[PBEsol] La2VNiO6 (R-3, #148) (remark: not the ground state): total magnetic moment per atom = 0.24 μ_B/atom
[mTASK] α-BFO, (11-20) biaxial strain, ε = +2%: total magnetic moment per atom = 0.00 μ_B/atom [experiment: BiFeO3 (perovskite): saturation moment per atom = 0.01 μB (in a saturating field, 5 K, weak ferromagnetism of canted antiferromagnet, epitaxial film, SQUID magnetometry)]
[PBEsol] Fe4Co2PdNi (P4mm, #99), uniaxially strained by -2% along [110]: total magnetic moment per atom = 1.90 μ_B/atom
[PBEsol] RuCo2NiAl2 (P3m1), at 5 GPa: total magnetic moment per atom = 0.28 μ_B/atom
[BLYP] CeSn (Pm-3m, #221): total magnetic moment per atom = 0.61 μ_B/atom
[r²SCAN] Ti2Ag3 (P4/nmm, #129): total magnetic moment per atom = 0.15 μ_B/atom
[r²SCAN] Na2LiFeH6 (P-3m1, #164), spin-parallel state: total magnetic moment per atom = 0.10 μ_B/atom
[MS-B86bl] Gd2AgZn (P4/mmm, #123): total magnetic moment per atom = 3.75 μ_B/atom